Calculated properties

| formula | symmetry | case | method | remark | formation energy E_f [eV] |
|---|---|---|---|---|---|
| Sr2Rh5Zn5 | Pmmm | neutral Rh-on-Zn antisite (next to 4 Rh and 4 Zn), 24-atom cell, from the pure elements | HSE06 hybrid DFT | doubtful: it includes the strain energy of another functional's geometry | 0.49 |
| hexagonal InZr₂ | P6₃/mmc | neutral H at an interstitial site, 36-atom supercell, Zr-rich conditions | r2SCAN+D3(BJ) | doubtful: it includes the strain energy of another functional's geometry | -0.47 |
| orthorhombic Cu₃La₂Pd | Fmmm | neutral Pd-site vacancy, supercell size: 36 atoms, reference: pure elements | DFT (PBEsol) | - | 1.86 |
| Pb7SSe4Te2 | C2/m | neutral Te vacancy, 42-atom cell, from the pure elements | SCAN+rVV10 | doubtful: it includes the strain energy of another functional's geometry | 2.06 |